DFT results

We ran DFT-r2SCAN on Y on Si(110) and found that its interfacial energy per unit area (γ_int) is -2.94 J m-2.
When the I4/mcm Fe2B (101)/F-43m ZnSe (110) interface is calculated with r²SCAN+rVV10, the shortest nearest-neighbor distance across the interface is 2.08 Å and the potential step due to the interface dipole is -0.345 eV.
When the Fm-3m SrTe (100)/P-4m2 Ga2AsP (100) [zincblende (110)] interface is calculated with r²SCAN+rVV10, the work of separation (WoS) is 0.357 J m-2, the shortest nearest-neighbor distance across the interface is 2.82 Å and the potential step due to the interface dipole is -1.01 eV.
We ran r²SCAN+rVV10 with HSE06 band edges on a P2_1/c LaTaO4 (100)/I-42d ZnSnP2 (110) junction and found that its barrier height for holes going from LaTaO4 to ZnSnP2 is -3.29 eV and its barrier height for electrons going from ZnSnP2 to LaTaO4 is -0.00600 eV.
When Pm-3m TlBr(100) on C2/m Al2O3(100) is calculated with r²SCAN+rVV10 with HSE06 band edges, the barrier height for holes going from TlBr to Al2O3 is 3.07 eV and the barrier height for electrons going from Al2O3 to TlBr is -1.71 eV.
We ran r²SCAN+rVV10 with HSE06 band edges on Ti (0001) on KBr (001) and found that its n-type barrier height is 0.893 eV.
When the F-43m AlP (110)/Pnma GeS (100) interface is calculated with r²SCAN+rVV10, the work of separation (WoS) is 0.424 J m-2, the shortest nearest-neighbor distance across the interface is 2.37 Å and the potential step due to the interface dipole is 0.748 eV.
We ran r²SCAN+rVV10 on the Fm-3m ThN (100)/Fm-3m MgS (100) interface, coincidence cell 2 and found that its shortest nearest-neighbor distance across the interface is 2.21 Å and its potential step due to the interface dipole is -0.462 eV.